Computed values

Wᵢ in ScAl₇N₈ [Cm, no. 8] (an ordered alloy) was studied in HSE06 (remark: a lower state may be missing; spin-orbit coupling matters here, and is left out; less sure for a partly filled d or f shell; the host's gap may be too narrow; this method missed its lab check), where its E(5+/4+) - E_VBM equals 0.86 eV, its E_CBM - E(5+/4+) equals 4.52 eV, its E(4+/3+) - E_VBM equals 1.51 eV, its E_CBM - E(4+/3+) equals 3.86 eV, its E(3+/2+) - E_VBM equals 2.24 eV and its E_CBM - E(3+/2+) equals 3.13 eV.

Within HSE06 + a hydrogenic model with r²SCAN's band mass, Si on Te's site in rhombohedral Sb2Te3 [R-3m] (on the 3a site with 6 Sb neighbours at a mean 3.17 Å) (remark: an unsure finite-size correction; spin-orbit coupling matters here, and is left out; this method missed its lab check) is found to have an E(0/-) - E_VBM of 0.00 eV, an E_CBM - E(0/-) of 0.43 eV, an E(-/2-) - E_VBM of 0.00 eV and an E_CBM - E(-/2-) of 0.43 eV.

Within HSE06, N on O's site in amorphous In-Zn oxide (In:Zn = 5:1) (at an O site originally bonded to Zn at 2.04 Å, In at 2.27 Å, In at 2.32 Å, In at 2.43 Å, In at 2.53 Å) (remark: a learned potential made the glass; not checked against measurements, and a related check on crystals missed; one site in one model) is found to have an E(+/-) - E_VBM of 1.58 eV.

The Hᵢ-Mg_Si complex in quartz (SiO₂) [P3₂21, no. 154] (net spin 1 μB at charge -2 and 0 μB at charge -3) was studied in HSE06 (remark: one charge is never the lowest (negative U); the pair isn't bound at some charges; an unsure charge correction), where its E(2-/3-) - E_VBM equals 6.17 eV and its E_CBM - E(2-/3-) equals 1.65 eV.

Within HSE06, Ir on In's site in bixbyite In2O3 [Ia-3] (in its lowest form at each charge) (remark: not checked against measurements) is found to have an E(+/0) - E_VBM of 2.13 eV, a pressure dependence of the (+1/0) level above EV, d(ET − EV)/dP of -1 meV/GPa and a pressure coefficient of the (+1/0) transition level relative to the conduction band, as depth below the CBM of 38 meV/GPa.

Nb on Si's site in GeSi3 [P-4m2] (an ordered alloy, on the 2g site with 2 Si + 2 Ge neighbours at a mean 2.38 Å) was studied in G0W0 from r²SCAN + r²SCAN relaxation energies (remark: less sure for a partly filled d or f shell; a charge may not be stable; not converged with the cell's size; not checked against measurements), where its E(+/0) - E_VBM equals 0.42 eV.

Al on Mo's site in free-standing monolayer 2H-MoS2 was studied in rev-vdW-DF2 (remark: such values missed their lab check), where its E(-/2-) - E_VBM equals 1.86 eV, its E_CBM - E(-/2-) equals -0.13 eV and its defect level ε(-1/-2) with respect to the vacuum level equals -4.30 eV.

Within r²SCAN+rVV10 with spin–orbit coupling, substitutional defect Hf_S in an unsupported 1T-HfS₂ sheet one monolayer thick (remark: such values missed their lab check) is found to have an E(2+/+) - E_VBM of 0.75 eV, an E_CBM - E(2+/+) of 0.81 eV, a defect level ε(+2/+1) with respect to the vacuum level of -5.89 eV, an E(+/0) - E_VBM of 1.18 eV, an E_CBM - E(+/0) of 0.38 eV and a defect level ε(+1/0) with respect to the vacuum level of -5.46 eV.

Interstitial C in 2H-WSe2 [P63/mmc] was studied in DD-RSH-CAM (remark: a lower state may be missing; this method missed its lab check), where its E(0/-) - E_VBM equals 0.82 eV, its E_CBM - E(0/-) equals 0.69 eV, its E(-/2-) - E_VBM equals 1.16 eV and its E_CBM - E(-/2-) equals 0.35 eV.

Interstitial Ru in 4H-SiC [P63mc] was studied in HSE06 (remark: a lower state may be missing; less sure for a partly filled d or f shell; the host's gap may be too narrow; this method missed its lab check), where its E(2+/+) - E_VBM equals 2.10 eV, its E_CBM - E(2+/+) equals 1.04 eV, its E(+/-) - E_VBM equals 2.20 eV, its E_CBM - E(+/-) equals 0.94 eV, its E(-/2-) - E_VBM equals 2.43 eV and its E_CBM - E(-/2-) equals 0.71 eV.

Ta_In in wurtzite InN was studied in HSE06 + a hydrogenic model with r²SCAN's band mass (remark: an unsure finite-size correction; spin-orbit coupling matters here, and is left out; less sure for a partly filled d or f shell; this method missed its lab check), where its E(2+/+) - E_VBM equals 0.66 eV, its E_CBM - E(2+/+) equals 0.02 eV, its E(+/0) - E_VBM equals 0.68 eV and its E_CBM - E(+/0) equals 0.00 eV.

The Hᵢ-V_Si complex in zinc-blende SiGe (an ordered alloy, in its lowest form at each charge) was studied in r²SCAN (remark: the spin is unsure; not checked against measurements), where its E(0/-) - E_VBM equals 0.28 eV, its pressure dependence of the (0/-1) level above EV, d(ET − EV)/dP equals -3 meV/GPa and its pressure coefficient of the (0/-1) transition level relative to the conduction band, as depth below the CBM equals -15 meV/GPa.

Within DD-PBE0 on r²SCAN geometries, an extra Y atom in hydrogenated amorphous silicon nitride (SiN:H) with 20% H (mean over cells' lowest sites) (remark: not checked against measurements; the glass is a bond-switching model) is found to have an E(3+/+) - E_VBM of 2.25 eV.

Siᵢ in cubic BP was studied in G0W0 from r²SCAN + r²SCAN relaxation energies (remark: a lower state may be missing; an unsure finite-size correction; not converged with the cell's size; not checked against measurements), where its E(2+/0) - E_VBM equals 0.89 eV.

Oᵢ in β-Si₃N₄ (net spin 1 μB at charge -1 and 0 μB at charge -2) was studied in r²SCAN (remark: one charge is never the lowest (negative U); this method missed its lab check), where its E(-/2-) - E_VBM equals 1.81 eV and its E_CBM - E(-/2-) equals 3.18 eV.

Sb-doped puckered GeS monolayer, Sb on the Ge sublattice, free-standing was studied in r²SCAN+rVV10 (remark: an unsure charge correction; such values missed their lab check), where its E(-/2-) - E_VBM equals 2.81 eV, its E_CBM - E(-/2-) equals -0.83 eV and its defect level ε(-1/-2) with respect to the vacuum level equals -2.52 eV.

Mo on Al's site in wurtzite AlN [P63mc] was studied in G0W0 from r²SCAN + r²SCAN relaxation energies (remark: less sure for a partly filled d or f shell; an unsure finite-size correction; the host's gap may be too narrow; not converged with the cell's size; not checked against measurements), where its E(3+/2+) - E_VBM equals 1.36 eV.

P_O in cubic CeO₂ was studied in r²SCAN with HSE06 band edges (remark: r2SCAN misplaces the host's 4f levels; the host's gap may be too narrow; this method missed its lab check), where its E(3+/-) - E_VBM equals 2.85 eV and its E_CBM - E(3+/-) equals 0.78 eV.

C_Ge in Ge₄Se₃S [P1̄, no. 2] (an ordered alloy, on the 2i site with 3 Se neighbours at a mean 2.55 Å) was studied in G0W0 from r²SCAN + r²SCAN+rVV10 relaxation energies (remark: not converged with the cell's size; not checked against measurements), where its E(+/0) - E_VBM equals 0.62 eV.

Within PBEsol on r²SCAN geometries, an extra La atom in amorphous AlN (mean over cells' lowest sites) (remark: not checked against measurements; a learned potential made the glass) is found to have an E(3+/+) - E_VBM of 0.93 eV.

Within dielectric-dependent range-separated hybrid r²SCAN, a vacancy of S beside a vacancy of S in the same plane in free-standing monolayer MoSSe (Janus 2H) (remark: such values missed their lab check) is found to have an E(-/2-) - E_VBM of 2.73 eV, an E_CBM - E(-/2-) of -0.14 eV and a defect level ε(-1/-2) with respect to the vacuum level of -3.60 eV.

Taᵢ in zinc-blende GaAs [F4̄3m, no. 216] was studied in r²SCAN with HSE06 band edges (remark: a lower state may be missing; spin-orbit coupling matters here, and is left out; less sure for a partly filled d or f shell), where its E(2+/+) - E_VBM equals 0.82 eV, its E_CBM - E(2+/+) equals 0.54 eV, its E(+/0) - E_VBM equals 1.19 eV and its E_CBM - E(+/0) equals 0.16 eV.

Interstitial N in alpha-Ga2O3 [R-3c] was studied in r²SCAN with HSE06 band edges (remark: a lower state may be missing; the host's gap may be too narrow), where its E(+/0) - E_VBM equals 2.36 eV, its E_CBM - E(+/0) equals 2.28 eV, its E(0/-) - E_VBM equals 3.30 eV and its E_CBM - E(0/-) equals 1.34 eV.

Within dielectric-dependent range-separated hybrid r²SCAN, H on P's site in free-standing monolayer phosphorene (remark: such values missed their lab check) is found to have an E(0/-) - E_VBM of 2.02 eV, an E_CBM - E(0/-) of 0.13 eV and a defect level ε(0/-1) with respect to the vacuum level of -3.73 eV.

C on O's site in Dy2O3 [Ia-3] was studied in DD-RSH-CAM (remark: a charge may not be stable; the host's gap may be too wide; 4f levels left out), where its E(4+/3+) - E_VBM equals 3.55 eV, its E_CBM - E(4+/3+) equals 3.19 eV, its E(3+/2+) - E_VBM equals 3.60 eV and its E_CBM - E(3+/2+) equals 3.14 eV.

Interstitial Cr in HfZrO4 [Cmmm] was studied in DD-RSH-CAM (remark: a lower state may be missing; less sure for a partly filled d or f shell; this method missed its lab check), where its E(+/0) - E_VBM equals 6.13 eV and its E_CBM - E(+/0) equals 0.33 eV.

Within DD-PBE0 on r²SCAN geometries, an extra Bi atom in amorphous Al2O3 (mean over cells' lowest sites) (remark: not checked against measurements; a learned potential made the glass) is found to have an E(3+/+) - E_VBM of 3.71 eV, an E(+/0) - E_VBM of 4.96 eV and an E(0/-) - E_VBM of 4.96 eV.

Within dielectric-dependent range-separated hybrid r²SCAN, Ti interstitial within a freestanding 2H-MoSe₂ monolayer (remark: the same atoms are lower as another defect; such values missed their lab check) is found to have an E(+/0) - E_VBM of 0.43 eV, an E_CBM - E(+/0) of 2.01 eV, a defect level ε(+1/0) with respect to the vacuum level of -5.56 eV, an E(0/-) - E_VBM of 2.06 eV, an E_CBM - E(0/-) of 0.38 eV and a defect level ε(0/-1) with respect to the vacuum level of -3.93 eV.

Interstitial Zn in wurtzite CdSe [P63mc] was studied in r²SCAN+rVV10 with HSE06 band edges + a hydrogenic model with r²SCAN's band mass (remark: a lower state may be missing; the guest may have taken a host atom's site; spin-orbit coupling matters here, and is left out), where its E(2+/+) - E_VBM equals 1.52 eV and its E_CBM - E(2+/+) equals 0.07 eV.

Within r²SCAN with HSE06 band edges, H on P's site in zinc-blende AlP [F-43m] is found to have an E(2+/0) - E_VBM of 1.23 eV and an E_CBM - E(2+/0) of 1.05 eV.

Within rev-vdW-DF2, an adatom of Hf on free-standing monolayer h-BN (remark: such values missed their lab check) is found to have an E(2+/+) - E_VBM of -1.58 eV, a defect level ε(+2/+1) with respect to the vacuum level of -7.56 eV, an E(+/0) - E_VBM of 1.28 eV, a defect level ε(+1/0) with respect to the vacuum level of -4.69 eV, an E(0/-) - E_VBM of 4.09 eV and a defect level ε(0/-1) with respect to the vacuum level of -1.88 eV.

Zn_Al in zinc-blende AlAs [F4̄3m, no. 216] was studied in HSE06 (remark: may be too deep; not checked against measurements), where its E(0/-) - E_VBM equals 0.32 eV and its E_CBM - E(0/-) equals 1.76 eV.